formula, space group, system, theory, remark, result
Sr2AlAsO6, Fm-3m, -, r2SCAN meta-GGA, without LO-TO splitting, highest zone-center phonon frequency 800 cm-1
LaFeF6, Fm-3m, "+1.6% biaxial strain in the (110) plane, other dimensions held", CAM-B3LYP, -, theoretical band gap 8.51 eV
CdSnGe2O6, R3, -, vdW-DF3-opt2, doubtful: it relaxed to a cell whose proportions differ from the given one's by over 8%, volume 12.9 Å³/atom
Li2NaTaS4, P-42m, +4.5% biaxial strain in the (001) plane, DFT (PBEsol), -, static dielectric constant 3.8
Mg2Zn3CdSe4Te2, P1, -, vdW-DF-cx, doubtful: it includes the strain energy of another functional's geometry, formation energy -0.70 eV/atom
Sc2N, P63mc, +2.4% biaxial strain in the (11-20) plane, HSE06 hybrid DFT, -, volume 16.6 Å³/atom
Ba2MnH7, Cm, -, WC, -, theoretical band gap 0.71 eV
Ti4WCu3, P4/mmm, -, r2SCAN meta-GGA, -, lowest optical phonon at the zone centre (negative if imaginary) 73.07 cm⁻¹